Simulation summary

At the DFT-LDA level, hexagonal HgScAu₂Si₂ (P-6m2) ((0001) biaxial strain, ε∥ = +4.5%, ε⊥ = 0) shows a density of states within about 0.2 eV of the Fermi energy of 0.315 states/eV per atom, an energy relative to the unstrained structure of 57.88 meV/atom and a direction-averaged in-plane stress σip (positive for tension) of 10.30 GPa.
According to LAK, tetragonal Nb₃MoRu₂ (P4/mmm) (remark: doubtful) has a density of states within about 0.2 eV of the Fermi energy of 0.663 states/eV per atom.